monoclinic zirconium(IV) oxide (No. 14), N substituting for O next to Ge substituting for Zr, charge 0, spin 1/2, on the O site with 3 Zr at a mean 2.09 Å, about C1 symmetry, nucleus: O with 3 Zr at 2.05 to 2.17 Å, 2.81 Å from the atom with the most spin / hybrid DFT (HSE06) (remark: this charge is never the stable one) / isotropic ¹⁷O hyperfine coupling a -10.6 MHz / axial ¹⁷O hyperfine coupling b (A∥ = a + 2b) -5.16 MHz / quadrupole coupling eQVzz/h of ¹⁷O 0.78 MHz / field-gradient asymmetry η 0.80 / net spin on the atom (in its Voronoi cell) 0.030 electrons / net s spin on the atom (in its PAW sphere) 0.001 electrons
monoclinic gallium sesquioxide, Li substituting for Ga next to Ca substituting for Ga, charge 0, spin 1/2, on the Ga site with 4 O at a mean 1.84 Å and the Ga site with 6 O at a mean 2.00 Å, about C1 symmetry, nucleus: O with 1 O at 1.31 Å, 1 Li at 1.92 Å and 1 Ga at 2.00 Å, 1.31 Å from the atom with the most spin / DD-PBE0 on HSE06 geometries / isotropic ¹⁷O hyperfine coupling a -42.1 MHz / axial ¹⁷O hyperfine coupling b (A∥ = a + 2b) -76.9 MHz / quadrupole coupling eQVzz/h of ¹⁷O -14.3 MHz / net spin on the atom (in its Voronoi cell) 0.425 electrons
monoclinic hafnium(IV) oxide (No. 14), Tc substituting for Hf, charge +2, spin 1/2, about C1 symmetry, nucleus: O with 1 Tc at 1.82 Å and 2 Hf at 2.24 to 2.25 Å, 1.82 Å from the atom with the most spin / PBEsol on HSE06 geometries / isotropic ¹⁷O hyperfine coupling a 1.31 MHz / axial ¹⁷O hyperfine coupling b (A∥ = a + 2b) -10.6 MHz / quadrupole coupling eQVzz/h of ¹⁷O 4.44 MHz / net spin on the atom (in its Voronoi cell) 0.048 electrons
low quartz (silicon(IV) oxide), Sn substituting for Si next to P substituting for Si, charge 0, spin 1/2, about C1 symmetry, nucleus: O with 1 Si at 1.59 Å and 1 Sn at 1.97 Å, 1.97 Å from the atom with the most spin / r2SCAN on HSE06 geometries (remark: in a test radical the isotropic part was over 25% off the all-electron value) / isotropic ¹⁷O hyperfine coupling a -52.2 MHz / axial ¹⁷O hyperfine coupling b (A∥ = a + 2b) -4.25 MHz
HfZrO4 (hafnium zirconate) (No. 7), La substituting for Zr next to Al substituting for Hf, polar orthorhombic phase, Hf and Zr in alternate (001) planes, charge -1, spin 1/2, about C1 symmetry, nucleus: O with 1 Al at 1.87 Å, 1 O at 2.11 Å, 1 Zr at 2.14 Å and 1 La at 2.50 Å, with the most spin / PBEsol on HSE06 geometries (remark: this charge is never the stable one) / isotropic ¹⁷O hyperfine coupling a -38.2 MHz / axial ¹⁷O hyperfine coupling b (A∥ = a + 2b) -67.1 MHz / quadrupole coupling eQVzz/h of ¹⁷O -6.07 MHz / net spin on the atom (in its Voronoi cell) 0.432 electrons
alpha-Al2O3 (R-3c), interstitial Co, charge +1, spin 1, about S6 symmetry, nucleus: O with 4 Al at 1.85 to 1.98 Å, 4.64 Å from the atom with the most spin, mean of 6 alike / DD-PBE0 on HSE06 geometries / isotropic ¹⁷O hyperfine coupling a -0.60 MHz / axial ¹⁷O hyperfine coupling b (A∥ = a + 2b) -0.17 MHz / quadrupole coupling eQVzz/h of ¹⁷O 2.38 MHz / net spin on the atom (in its Voronoi cell) 0.001 electrons